Formula & Space group & Case & Method & Remark & Result \\
\hline
tetragonal SrTiO3 & I4/mcm & vacancy of Sr next to interstitial H, charge 0, spin 1/2, about C1 symmetry, nucleus: O with 2 Ti at 2.06 to 2.09 Å and 2 Sr at 2.69 to 2.78 Å, with the most spin & DD-PBE0 on HSE06 geometries & this charge is never the stable one; some of the distortion may be the host's own & isotropic ¹⁷O hyperfine coupling a -36.5 MHz; axial ¹⁷O hyperfine coupling b (A∥ = a + 2b) -110 MHz; quadrupole coupling eQVzz/h of ¹⁷O -12.6 MHz; net spin on the atom (in its Voronoi cell) 0.739 electrons \\
Ga1 In1 O4 Zn1 & P2/m, No. 10 & Os-for-Ga substitution, Ga and Zn ordered in rows, charge +3, spin 1, about Cs symmetry, nucleus: O with 1 Os at 1.80 Å, 1 Ga at 2.10 Å and 1 Zn at 2.19 Å, 1.8 Å from the atom with the most spin, mean of 2 alike & DD-PBE0 on HSE06 geometries & - & isotropic ¹⁷O hyperfine coupling a -7.40 MHz; axial ¹⁷O hyperfine coupling b (A∥ = a + 2b) -14.0 MHz; quadrupole coupling eQVzz/h of ¹⁷O 6.44 MHz; net spin on the atom (in its Voronoi cell) 0.148 electrons \\
cassiterite (SnO$_{2}$) & - & H–N defect pair (H$_{i}$–N$_{O}$), charge +1, spin 1/2, about Cs symmetry, nucleus: O with 3 Sn at 2.06 to 2.07 Å, 2.93 Å from the atom with the most spin, mean of 2 alike & r2SCAN on HSE06 geometries & a lower, rearranged state exists; in a test radical the isotropic part was over 25% off the all-electron value & isotropic ¹⁷O hyperfine coupling a -0.52 MHz; axial ¹⁷O hyperfine coupling b (A∥ = a + 2b) -1.99 MHz \\
alpha-quartz SiO$_{2}$ & P3$_{2}$21, No. 154 & P–B defect pair (P$_{Si}$–B$_{Si}$), charge +1, spin 1/2, about C1 symmetry, nucleus: O with 1 B at 1.46 Å and 1 Si at 1.67 Å, 2.17 Å from the atom with the most spin & DD-PBE0 on HSE06 geometries & - & isotropic ¹⁷O hyperfine coupling a -72.6 MHz; axial ¹⁷O hyperfine coupling b (A∥ = a + 2b) -73.6 MHz; quadrupole coupling eQVzz/h of ¹⁷O 7.87 MHz; net spin on the atom (in its Voronoi cell) 0.440 electrons \\